- In$_{2}$GaAlN$_{4}$ (indium gallium aluminum nitride) (I-4, #82): AM05 volume 13.2 Å³/atom
- SnCuS$_{2}$ (tin copper sulfide) (Pmna, #53): PET-OMAD-S (machine-learned potential) volume 19.4 Å³/atom
- NaBiHf$_{2}$O$_{6}$ (sodium bismuth hafnium oxide) (R3, #146), +1% uniaxial strain along [11-20]: MACE-MPA-0 (machine-learned potential) volume 13.8 Å³/atom
- FeNi$_{2}$Te$_{4}$ (iron nickel telluride) (C2/m, #12): HSE06 volume 19.8 Å³/atom